Calculated properties

## cubic molybdenum in Im-3m, random substitution of molybdenum by bromine, c = 6.0/100 per lattice site
DFT (PBEsol) results
shortest Br–Br distance: 2.96 Å
shortest Br–Mo distance: 2.47 Å
shortest Mo–Mo distance: 2.59 Å